rVV10 run on C2H14F4O5SeZr (P-1) finished: mean atomic volume = 9.6 A^3/atom
r²SCAN run on Nb2Mn3Pd (P6_3/mmc) finished: crystallographic density Dx = 9.271 g/cm^3, average nearest-neighbor distance = 2.474 Å, length of lattice vector a = 4.764 Å, lattice constant c = 8.330 Å, average distance from the Pd site to its 12 nearest neighbors = 2.681 Å
N12 run on Zr2Hf4TaMoGe4 (I4mm) finished: formation energy per atom = -0.47 eV atom⁻¹
PBEsol run on Sr2TiIrO6 (C2/m), with the lattice vectors of Sr2HfIrO6 finished: density of electronic states g(E) within roughly 0.2 eV on either side of the Fermi level = 0.455 states/eV per atom, G_VRH = 71.10 GPa, Hill Young's modulus EH = 181.9 GPa, VRH Poisson's ratio = 0.279, vL (polycrystal) = 5.904 km/s, transverse sound velocity vt of the polycrystalline aggregate = 3.269 km/s
RPA@r2SCAN run on Cu3AgO4 (Cmmm) finished: formation energy per atom = -0.48 eV atom⁻¹
r²SCAN run on CsTcCl6 (R-3m) finished: mean atomic volume = 29.7 A^3/atom
r²SCAN run on AgCuIn (P-6m2), pressurized to 9 GPa finished: volume change = -7.237 %
r²SCAN run on Eu3SnSeTe3 (R3m) finished: mean atomic volume = 33.3 A^3/atom
PBEsol run on MgZrNi2Sb2 (R3m) finished: calculated energy gap = 0.00 eV
HSE06 run on ScNiCuAl (P-3m1) finished: density of electronic states g(E) within roughly 0.2 eV on either side of the Fermi level = 0.458 states/eV per atom
SevenNet-l3i5 (machine-learned potential) run on Ti4MoWNi2 (P4/mmm) finished: elastic constant C44 = 51.27 GPa, VRH Poisson's ratio = 0.370, vL (polycrystal) = 5.402 km/s, transverse sound velocity vt of the polycrystalline aggregate = 2.454 km/s, θD from elastic constants = 336.2 K
MACE-MPA-0 (machine-learned potential) run on SrCoNiP2 (F222), F222 order finished: transverse sound velocity vt of the polycrystalline aggregate = 2.453 km/s, θD from elastic constants = 317.6 K